First-principles data

gaseous Si(NEt2), name: (diethylamido)silicon; ωB97X-D3(BJ); interatomic distance d(Si-N): 1.705 Å
first transition state in the aqueous cleavage of the Si-N bond of Si(OPO(OH)2)(OH)2-NHSiH3 (a cluster model of nitride in phosphoric acid) by OH⁻, 3 further explicit waters, etchant at 1 mol/L, associative path; at this point: Si-O forms and H transfer; B3LYP-D4/C-PCM; Si-N bond distance (bond to the leaving group): 1.866 Å; absolute value of the imaginary frequency: 132 cm-1; incipient Si–O bond length: 2.358 Å; bond angle between the attacking and departing groups: 174 °
third transition state in the aqueous cleavage of the Si-N bond of SiF3-NHSiH3 (a cluster model of silicon nitride) by F⁻, 3 further explicit waters, etchant at 1 mol/L, associative path; at this point: 2 H transfers; B3LYP-D4/C-PCM; Si-N bond distance (bond to the leaving group): 1.890 Å; absolute value of the imaginary frequency: 1088 cm-1
silicon nitride cluster model Si(NH₂)₃-NHSi(NH₂)₃ at the first transition state of its H₃PO₄-facilitated Si–N hydrolysis in water, 3 further explicit waters, etchant at 1 mol/L, associative path; at this point: Si-O forms; B3LYP-D4/C-PCM; Si-N bond distance (bond to the leaving group): 1.722 Å; absolute value of the imaginary frequency: 122 cm-1; incipient Si–O bond length: 2.336 Å; bond angle between the attacking and departing groups: 84 °
the fourth intermediate in the aqueous cleavage of the Si-N bond of Si(NH2)2-NH in the ring Si(NH2)2NH(SiH2NH)2 (a cluster model of silicon nitride) by acid hydrolysis with H3O⁺, 3 further explicit waters, etchant at 1 mol/L, associative path; at this point: adduct; B3LYP-D4/C-PCM; Si-N bond distance (bond to the leaving group): 1.932 Å; length of the new Si-O bond: 1.635 Å; ∠(new ligand–central atom–leaving group): 94 °
transition state of the gas-phase reaction Si(CH3)3(N(CH3)2) + cyclo[OSiH2OSiH2OSiH2OSiH2] → Si(CH3)3(OSiH2OSiH2OSiH2OSiH2N(CH3)2), singlet path; second reactant: a molecular model of a siloxane ring of four Si; surface modeled: silica; ωB97X-D3(BJ); bond-breaking Si···N distance: 1.99 Å; MBO(Si–N) for the breaking bond: 0.64; bond-breaking Si···O distance: 1.92 Å; MBO(Si–O) for the breaking bond: 0.58; d(Si–O) of the forming bond: 1.93 Å; Mayer bond order (MBO) of the Si–O bond being formed: 0.57
first transition state in the aqueous cleavage of the Si-N bond of Si(OH)3-NH2 (a cluster model of silicon nitride) by F⁻, 2 further explicit waters, etchant at 1 mol/L, associative path; at this point: Si-F forms; B3LYP-D4/C-PCM; Si-N bond distance (bond to the leaving group): 1.729 Å; absolute value of the imaginary frequency: 172 cm-1; incipient Si–F bond length: 2.321 Å; bond angle between the attacking and departing groups: 81 °
second transition state of the Si-N bond-breaking wet-etch reaction between aqueous H₃PO₄ and Si(OH)₃-NH₂ (SiN_x cluster model), 2 further explicit waters, etchant at 1 mol/L, associative path; at this point: Si-N breaks; B3LYP-D4/C-PCM; Si-N bond distance (bond to the leaving group): 2.568 Å; absolute value of the imaginary frequency: 118 cm-1